Simulation summary

## rhombohedral LaAlO3 (R-3c), interstitial Ta
HSE06 hybrid DFT results
remark: the guest may have taken a host atom's site; this charge state isn't settled
closest tantalum–oxygen distance, charge state +5: 1.88 Å
closest tantalum–oxygen distance, charge state +4: 1.90 Å